Within r2SCAN, Na4Li4HfTiO8 (P-1, no. 2) (remark: doubtful) is found to have a hole conductivity effective mass (directional harmonic mean) of 1.377 mₑ. Lu2Te3 (R-3m) was studied in MGGAC, where its hole conductivity effective mass (directional harmonic mean) equals 0.481 mₑ and its 50th-percentile optical transition energy equals 4.799 eV. Within PBEsol+D3, 2H-GaP (+1.12% shear, axes [1-100] and [11-20]) is found to have a hole conductivity effective mass (directional harmonic mean) of 0.262 mₑ, an elastic strain energy of 0.405 meV per atom and a shear stress of 0.567 GPa. In experiments on unstrained GaP (F-43m), the hole mass is 0.6 m_e (single value). Within PBEsol, Cu4Ca2SiGeS8 (Amm2, no. 38) is found to have a hole conductivity effective mass (directional harmonic mean) of 0.758 mₑ. Within r2SCAN, wurtzite ZnO (P63mc) (-2.4% biaxial strain in the (10-10) plane) is found to have a hole conductivity effective mass (directional harmonic mean) of 0.574 mₑ, an elastic strain energy of 7.954 meV per atom and an average in-plane stress (tensile positive) of -4.376 GPa. When unstrained ZnO (P63mc) is measured, the hole mass is 0.59 m_e (overall value). Within r2SCAN, MgAl2PbO6 (R3) (remark: doubtful) is found to have a hole conductivity effective mass (directional harmonic mean) of 4.357 mₑ. Kr (Fm-3m, no. 225) (ε_biax = +1% in the (111) plane) was studied in HSE06+D3 (remark: doubtful), where its hole conductivity effective mass (directional harmonic mean) equals 2.972 mₑ. InGaAl8As4P6 (Pm, no. 6) ((001)-plane biaxial strain: +1.5%, cell clamped out of plane) was studied in TASK, where its hole conductivity effective mass (directional harmonic mean) equals 0.331 mₑ. Within LDA, CI3F (Pnma) (at 6 GPa) (remark: doubtful) is found to have a hole conductivity effective mass (directional harmonic mean) of 0.799 mₑ. Within rVV10, C11H13ClN2O (P-1) (+1.5% uniaxial strain along [100]) (remark: doubtful) is found to have a hole conductivity effective mass (directional harmonic mean) of 3.807 mₑ. C4H7BrINTe2 (Cc, no. 9) (under 3 GPa) was studied in LDA, where its hole conductivity effective mass (directional harmonic mean) equals 2.485 mₑ. Within PBEsol, Bi2TeO6 (Aea2, no. 41) (ε_biax = +1.5% in the (001) plane) is found to have a hole conductivity effective mass (directional harmonic mean) of 2.842 mₑ, an elastic strain energy of 3.647 meV per atom and an average in-plane stress (tensile positive) of 3.155 GPa. KTlO (C2/m) (-3.6% uniaxial strain along [010], other dimensions held) was studied in PBEsol, where its hole conductivity effective mass (directional harmonic mean) equals 1.446 mₑ, its elastic strain energy equals 6.407 meV per atom and its uniaxial stress (+ tensile, − compressive) equals -2.349 GPa. Within PBEsol, BaAgBiS3 (P21/m, no. 11) (remark: doubtful) is found to have a hole conductivity effective mass (directional harmonic mean) of 1.410 mₑ. Within PBEsol, Mg2Cd2HgTe5 (Cm, no. 8) (ε_biax = +1% in the (001) plane) is found to have a hole conductivity effective mass (directional harmonic mean) of 0.237 mₑ, an elastic strain energy of 0.931 meV per atom and an average in-plane stress (tensile positive) of 0.467 GPa. Within PBEsol+D3(BJ), CH2ClI (Pna21, no. 33) (under 2 GPa) is found to have a hole conductivity effective mass (directional harmonic mean) of 1.751 mₑ.